According to PBEsol+U, KLaTi₂O₆ (Amm2, orthorhombic) ((001) biaxial strain, ε = -1%) has a strain energy of 3.113 meV per atom and an average of the two in-plane principal stresses (tension taken as positive) of -3.952 GPa.
At the PBEsol level, Sr2TiBiO6 (P4/mmm) (on the lattice of Sr2TiNbO6) shows a DOS within ~0.2 eV of E_F of 0.082 states/eV per atom.
At the PBE+U level, Mn₃Sb₄O₆F₆ (I4̄3m, cubic) shows a maximum site-projected spin moment of 4.660 μ_B.
According to MACE-MPA-0 (machine-learned potential), GaAl₆P₇ (R3m, rhombohedral) has a single-crystal elastic constant C44 of 38.05 GPa.